Calculated properties

When an O atom (neighbours Ga at 1.88 Å (which has 4 O), Ga at 1.90 Å (4 O), In at 2.12 Å (5 O); 2.72 Å from the defect) at an O vacancy (charge +1; the missing O was bonded to 2 In and 2 Ga; nearest metals In at 2.0 Å, Ga at 2.1 Å, Ga at 2.3 Å, In at 2.6 Å and Zn at 2.9 Å) in amorphous InGaZnO4 is calculated with LAK on r²SCAN geometries (remark: not checked against measurements; a learned potential made the glass; it may ionize in a larger cell; this form is never the stable one in HSE06), the isotropic ¹⁷O hyperfine coupling is -129 MHz, the principal ¹⁷O hyperfine value (smallest in size) is -116 MHz, the principal ¹⁷O hyperfine value (middle in size) is -116 MHz and the principal ¹⁷O hyperfine value (largest in size) is -154 MHz.